First-principles data

PBE predicts that Cu$_{2}$MnGaSe$_{4}$ (space group No. 82) ((001) biaxial strain, ε$_{∥}$ = +1.6%, ε$_{⊥}$ = 0) has a net magnetic moment μ of 0.50 μB per atom.